DFT results

Compound, Space group, Method, Remark, Formation energy [eV/atom], measured
Ga3Al4N3As4, Imm2, PBEsol, -, -0.3, -
Pd2Au4In5Sn3, P1, PET-OMAD-S (machine-learned potential), -, -0.3, -
Sr8Cd2In2Sn3Si, Fmm2, PBEsol, -, -0.5, -
Sn2Mo2S5Se3, Cm, rVV10, -, -0.4, -
Ge3S2Se, P21/m, HSE06, doubtful: it includes the strain energy of another functional's geometry, -0.2, -
Cs3Ag3AsP, R3m, r2SCAN, -, -0.4, -
monoclinic zinc diphosphide, -, r2SCAN+D3(BJ), -, -0.3, ZnP2 (phase not stated): formation enthalpy -24.3 kcal/mol (298 K)
ScVO4 (scandium orthovanadate), P2/c, r2SCAN, -, -3.1, -
ordered Cd0.8Hg0.2O, I4/m, OFR2, doubtful: it includes the strain energy of another functional's geometry, -1.0, -
VRu2Zn, P4/mmm, vdW-DF3-opt1, doubtful: it includes the strain energy of another functional's geometry, -0.2, -
Co4PdPt5Ni2, P1, PBEsol, -, 0.0, -
CdHg2Te3, F222, LDA, doubtful: it includes the strain energy of another functional's geometry, -0.1, -
HfZr2S2Se4, Cm, rev-vdW-DF2, doubtful: it includes the strain energy of another functional's geometry, -1.5, -
ordered Sn0.8Ge0.2Se, I4, LDA, doubtful: it includes the strain energy of another functional's geometry, -0.4, -
Nb2CN, Imm2, PBEsol, doubtful: it relaxed to a cell whose proportions differ from the given one's by over 8%, -0.8, -
HfCo2Ga5, I4/mmm, r2SCAN, -, -0.3, -
MnAu8Cu2, C2/m, BEEF-vdW, doubtful: it includes the strain energy of another functional's geometry, 0.0, -
Mn4AlGa3Ge4, I4mm, HSE06, doubtful, -0.1, -
Y2Pt, Pnma, PBEsol, -, -0.9, -
MgHfPt2As2, I-42d, LAK, doubtful: it includes the strain energy of another functional's geometry, -0.9, -
TiTa4Nb5, P4/mmm, PBEsol, -, 0.0, -
Zr3TaTe8, R-3m, r2SCAN+D3(BJ), -, -0.9, -
Ta2AlC MAX phase, P63/mmc, r2SCAN+SOC, doubtful: it includes the strain energy of another functional's geometry, -0.6, -
V2W4CN5, P3m1, LDA, doubtful: it includes the strain energy of another functional's geometry, -0.8, -